Simulation summary

Formula; Case; Method; Remark; Result
α-quartz SiO2(0001) with 9.7 geminal silanols per nm²; etch step (*O)2Si(OH)2 + FNO(g) → (*O)2SiF(OH) + OH(NO)(g) (FNO replacing OH), 1.44 nm² cell; r²SCAN+rVV10; "this method missed its lab check on barriers; a lower path may exist"; "activation barrier (from the adsorbed state) 0.55 eV; transition-state energy (relative to the separated reactants) 0.22 eV; reverse barrier (from the adsorbed products) 0.84 eV; overall barrier (largest rise from any state to a later one, desorption included) 0.55 eV"
mono-F-terminated Si(100)-(2×1) (one F bonded to each dimer atom); "etch step (*Ge)2(*SiF)SiF + HF(g) → (*Ge)2SiF2 + *SiHF (HF breaking the Si-Si dimer bond; Ge in place of two of the site's Si neighbours), 1.18 nm² slab cell"; RPBE//r²SCAN+rVV10; r2SCAN+rVV10 missed its lab check on barriers; "activation barrier (from the adsorbed state) 1.45 eV; transition-state energy (relative to the separated reactants) 1.52 eV; reverse barrier 2.43 eV; overall barrier (largest rise from any state to a later one) 1.52 eV"